Calculated properties

| Formula | Symmetry | System | Theory | Remark | Result |
|---|---|---|---|---|---|
| NbAl3 | I4/mmm | Mn migration by the vacancy mechanism, on Al's site, paired with a vacancy of Al, rich limits set by the pure elements or spontaneous vacancies, ignoring other compounds | PBEsol on r2SCAN geometries | the same calculation in r2SCAN missed its lab check; diffusion in real samples may be far faster | Q with thermal equilibrium vacancies (Nb-rich limit) 3.03 eV; Q with thermal equilibrium vacancies (Al-rich limit) 3.60 eV |
| Ni2Al3 | P-3m1, no. 164 | Nb diffusing by the vacancy mechanism, Ni-substitutional, in a pair with V_Ni, rich limits at Δμ_i = 0 or zero vacancy formation energy, whichever is reached first, without other compounds | PBEsol on r2SCAN geometries | the same calculation in r2SCAN missed its lab check; may not be converged with the cell's size; an upper bound; diffusion in real samples may be far faster | Q with thermal equilibrium vacancies (Ni-rich limit) 2.89 eV; Q with thermal equilibrium vacancies (Al-rich limit) 1.34 eV |
| MoSi2 | I4/mmm | Cd migration by the vacancy mechanism, on Si's site, paired with a vacancy of Si, rich limits set by the pure elements or spontaneous vacancies, ignoring other compounds | RPBE on r2SCAN geometries | the same calculation in r2SCAN missed its lab check; may not be converged with the cell's size; diffusion in real samples may be far faster | Q with thermal equilibrium vacancies (Mo-rich limit) 2.24 eV; Q with thermal equilibrium vacancies (Si-rich limit) 2.93 eV |
| titanium disilicide | Fddd, no. 70 | Bi diffusing by the vacancy mechanism, Si sublattice, paired with V_Si, lattice parameters a < b < c, rich limits at the elemental references or the onset of spontaneous vacancy formation, other compounds not considered | RPBE on r2SCAN geometries | the same calculation in r2SCAN missed its lab check; diffusion in real samples may be far faster | Q with thermal equilibrium vacancies (Ti-rich limit) 1.98 eV; Q with thermal equilibrium vacancies (Si-rich limit) 2.75 eV |
| tantalum nitride | P-62m, no. 189 | Li diffusing by the vacancy mechanism, Ta-substitutional, in a pair with V_Ta, rich limits at Δμ_i = 0 or zero vacancy formation energy, whichever is reached first, without other compounds | PBEsol on r2SCAN geometries | the same calculation in r2SCAN missed its lab check; may not be converged with the cell's size; a structure wasn't relaxed in its final electronic state; diffusion in real samples may be far faster | Q with thermal equilibrium vacancies (Ta-rich limit) 7.64 eV; Q with thermal equilibrium vacancies (N-rich limit) 4.95 eV |
| Ru2Al3 | I4/mmm, no. 139 | Ag diffusing by the vacancy mechanism, Ru-substitutional, in a pair with V_Ru, rich limits at Δμ_i = 0 or zero vacancy formation energy, whichever is reached first, without other compounds | RPBE on r2SCAN geometries | the same calculation in r2SCAN missed its lab check; an upper bound; diffusion in real samples may be far faster | Q with thermal equilibrium vacancies (Ru-rich limit) 5.19 eV; Q with thermal equilibrium vacancies (Al-rich limit) 3.51 eV |